First-principles data

| Crystal | Space group | Case | Functional | Remark | Result |
|---|---|---|---|---|---|
| Si (silicon) | - | Li-Zn pair (Li(i)–Zn(Si)), charge 0, spin 1/2, about C1 symmetry, nucleus: Li with 1 Zn at 2.38 Å and 9 Si at 2.49 to 2.84 Å, part of the defect, 2.68 Å from the atom with the most spin | r²SCAN on HSE06 geometries | probably depends on the cell's size | isotropic ⁷Li hyperfine coupling a -2.50 MHz; axial ⁷Li hyperfine coupling b (A∥ = a + 2b) -0.39 MHz; quadrupole coupling eQVzz/h of ⁷Li 0.06 MHz; net spin on the atom (in its Voronoi cell) 0.010 electrons |
| MgO | Fm-3m | Li on Mg's site next to a vacancy of O, charge 0, spin 1/2, about C4v symmetry, nucleus: Li with 5 O at 1.98 to 2.16 Å, part of the defect, 4.46 Å from the atom with the most spin | r²SCAN on HSE06 geometries | - | isotropic ⁷Li hyperfine coupling a 2.36 MHz; axial ⁷Li hyperfine coupling b (A∥ = a + 2b) 1.73 MHz; quadrupole coupling eQVzz/h of ⁷Li -0.05 MHz; net spin on the atom (in its Voronoi cell) 0.074 electrons |
| GaN (gallium nitride) | - | Li-Fe pair (Li(Ga)–Fe(Ga)), charge 0, spin 5/2, about C1 symmetry, nucleus: Li with 4 N at 1.93 to 2.30 Å, part of the defect, 3.17 Å from the atom with the most spin | r²SCAN on HSE06 geometries | the ground state is unsure; may be spin-contaminated | isotropic ⁷Li hyperfine coupling a -0.98 MHz; axial ⁷Li hyperfine coupling b (A∥ = a + 2b) -0.63 MHz; net spin on the atom (in its Voronoi cell) 0.018 electrons |